{"formula": "clean m-HfO2(001)", "case": "surface Hf atom (bonded to 6 O, and to Cl of the adsorbate; 1.0 Å below the adsorbate-free surface's top heavy atom) beside reacted MoO2Cl2 (split into ClMoO2 (on Hf and O) and Cl (on Hf)), surface concentration Γ = 0.95 nm⁻²", "xc": "PBEsol ΔSCF on r²SCAN+rVV10 geometries", "remark": "its lab check passed, but had no case like this; the surface is metastable, as it has a lower form; other products may be lower; less sure for a transition metal in a compound", "Hf 4f7/2 relative binding energy (substrate line set to zero) [eV]": -0.09}
{"formula": "the gas-phase dissociation Mo(NtBu)(OH)2 → Mo(NtBu)(OH) + OH", "xc": "r²SCAN-D4//ωB97X-D3(BJ)", "remark": "not checked against measurements; a ground state's spin is unsure", "BDE at 0 K [eV]": 4.10}
{"formula": "Zn-substituted polar orthorhombic Hf0.5Zr0.5O2 with Zn on 3.12% of cation sites and 1.56% of the O sites vacant to compensate it", "case": "(001) film, εxx = εyy = +2%, single SQS cell (Zr16Hf15ZnO63)", "xc": "r²SCAN+rVV10", "remark": "not checked against measurements", "cell parameter a [angstrom]": 5.348, "b-axis length [angstrom]": 5.139, "c-axis lattice constant [angstrom]": 5.019}
{"formula": "the reaction C2* → 2 C* on Ru(10-15)", "xc": "rev-vdW-DF2", "remark": "not checked against measurements", "surface reaction energy ΔE, each adsorbate in its own cell [eV]": 0.15}